Calculated properties

Calculations on tetragonal Pt6TiSc (No. 123) with DFT-r2SCAN yield a mean Bader basin volume V_Bader of Sc of 9.1 Å^3, a mean Bader basin volume V_Bader of Ti of 8.8 Å^3 and a mean Bader basin volume V_Bader of Pt of 17.5 Å^3.